compound & symmetry & case & functional & remark & result \\
\hline
Nb5Si3 & Fmmm & point defect Pb_Nb (4-fold site), 1/20 substitution & r²SCAN & - & substitutional energy 5.18 eV \\
In4P2AsSb & Pm & - & r²SCAN & - & lattice constant a 7.495 angstrom; cell length b 4.326 angstrom; cell parameter along the c axis 14.35 angstrom \\
NbS & P-3m1 & point defect F_S, 1/18 substitution & r²SCAN & - & substitutional energy -0.73 eV \\
Mg8Ag6Sn & R-3 & (0001) surface plane, t_film = 11.2 Å & optPBE-vdW & doubtful & N(E) within ~0.2 eV of EF 0.348 states/eV per atom \\
La3Pd2Au3 & Cmcm & - & HISS & - & calculated energy gap 0.00 eV \\
Al2C & P63/mmc & (10-10) surface, 13.5 Å film & PBEsol & - & surface formation energy 1.33 J/m² \\
Mn2CoSb & F-43m & (110) surface, 6.3 Å film & HSE06 & - & calculated energy gap 0.00 eV \\
Ca4MgAg & P4/mmm & - & r2SCAN+rVV10 & - & N(E) within ~0.4 eV of EF 0.842 states/eV per atom \\